Formula; Space group; Theory; Electronic permittivity in HSE06
phosphoryl nitride; #62; HSE06, on the structure from PBEsol; 2.64
orthorhombic CaCl2; Pnnm; HSE06, on the structure from r2SCAN+rVV10; 2.65
KReP2; P63/mmc; HSE06, on the structure from r2SCAN+rVV10; 11.71
cubic lithium zinc antimonide; -; HSE06, on the structure from r2SCAN+rVV10; 11.57